{"compound": "a shorted capacitor of monoclinic (P21/c) ZrO2 (001) between Ir(110) electrodes", "system": "8 cation planes thick, clamped to the polar phase's lattice, twofold axis a along the polar phase's long axis, fcc Ir strained to fit the film, abrupt single-domain model", "method": "PBEsol on r2SCAN+rVV10 geometries", "remark": "not checked against measurements", "magnitude of E⊥ in the film [MV/cm]": 0.0}
{"compound": "metal-ferroelectric-metal stack of (001)-oriented P4mm PbZr0.5Ti0.5O3 and Au(001) electrodes at zero bias", "system": "17 cation planes thick, ending in (Zr,Ti)O2, ordered alloy, fcc Au strained to fit the film, abrupt single-domain model, planes counted from the interface that the polarization points away from", "method": "r2SCAN+rVV10", "remark": "not checked against measurements", "average Bader charge of the cations in cation plane 13 [e]": 2.47, "average Bader charge of the cations in cation plane 14 [e]": 1.40, "average Bader charge of the cations in cation plane 15 [e]": 2.47, "average Bader charge of the cations in cation plane 16 [e]": 1.41, "average Bader charge of the cations in cation plane 17 [e]": 2.37}
{"compound": "capacitor at V = 0 (film: wurtzite Al0.67Sc0.33N (0001), both electrodes: TaN (111) with Ta termination)", "system": "8 cation planes thick, ordered alloy with zigzag chains of the rarer cation, rock-salt TaN strained to fit the film, abrupt single-domain model, polarized from bottom to top, with one N moved from the film's outermost layer into the electrode at the bottom interface, one per 55 Å², neutral cell, planes counted from the interface that the polarization points away from", "method": "r2SCAN+rVV10", "remark": "not checked against measurements; the electrode is strained by up to 5.4%; an electrode reconstructed", "average Bader charge of the cations in cation plane 1 [e]": 2.00, "average Bader charge of the cations in cation plane 2 [e]": 2.23, "average Bader charge of the cations in cation plane 3 [e]": 2.23, "average Bader charge of the cations in cation plane 4 [e]": 2.23, "average Bader charge of the cations in cation plane 5 [e]": 2.23, "average Bader charge of the cations in cation plane 6 [e]": 2.23}
{"compound": "bare, unpassivated (-111) surface of the monoclinic polymorph of ZrO2", "system": "Si atom (in Br3Si; bonded to 3 Br, and to O of the surface) of reacted SiBr4 (split into Br3Si (on O and Zr) and Br (on Zr)), coverage 0.75 per nm²", "method": "PBEsol ΔSCF on r2SCAN+rVV10 geometries", "remark": "not checked against measurements; other products may be lower", "XPS chemical shift of Si 2p3/2 vs. Si bonded to 4 Br in SiBr4(g) [eV]": -1.16}